Simulation summary

DFT-r2SCAN predicts that interstitial C at the NiAl(110)/N-terminated wurtzite AlN(000-1) coincidence interface (most stable interstitial site that displaces no host atom, one solute atom per 0.93 nm², matched at 8:11 surface cells, rotated by 12.4°, AlN strained by 3.7% and -2.7%) (remark: not checked against measurements; an idealized interface, with no sites tried inside the AlN) has a segregation energy from an interstitial site in bulk NiAl (negative if bound) of -1.88 eV.